Formula	Symmetry	System	Functional	Remark	Result
α-cristobalite SiO2(101) at a hydroxyl coverage of 4.9 nm⁻² (one OH per silanol Si)	-	reaction O-H* + O-AlMe2* → (O)2AlMe* + CH4 (later ligand exchange; following O-H* + AlMe3 → O-AlMe2* + CH4; the grafted Al is bonded to one O and one OH of the surface), 1.63 nm² supercell	RPBE//r2SCAN+rVV10	not checked against measurements	reaction energy ΔE with the products at infinite separation -1.13 eV; ΔE (reaction, separated products, best site found) -1.09 eV; reaction energy to the adsorbed products, before desorption -0.96 eV; E_des of the gas-phase product -0.16 eV
Ni-segregated Mo(110)/Ru(0001) coincidence interface	-	one impurity atom per 1.05 nm², near-coincidence match of 15:16 surface cells, in-plane rotation 24.7°, misfit accommodated by straining the ruthenium 3% and 0.9%	DFT (r2SCAN)	not checked against measurements; an idealized interface, with no sites tried inside the Ru	surface segregation energy E_seg^surf relative to substitution in bulk Mo, solute on the Mo fracture surface (negative if bound) -0.77 eV
C	Fd-3m	B on C's site next to Sn on C's site, charge +1, C3v symmetry, atom: the defect's B, with 3 C and 1 Sn as neighbours	DFT (r2SCAN)	-	highest single-atom vibrational wavenumber with all other atoms frozen 1003 cm^-1; second-highest vibrational wavenumber from the single-atom partial Hessian (all other atoms frozen) 986 cm^-1; lowest vibrational wavenumber from the single-atom partial Hessian (all other atoms frozen) 898 cm^-1
In substituting for Si near the a-SiO2/a-InGaZnO4 interface	-	0.2 Å deep in the a-SiO2 layer measured from interface 1, bonded to 4 O	hybrid DFT (HSE06)	one site in one model; involves a charge at which the stack's own anions bond to each other; a charge may be bound only by the small cell; this method missed its lab check	defect effective U parameter centered on charge state 0 0.86 eV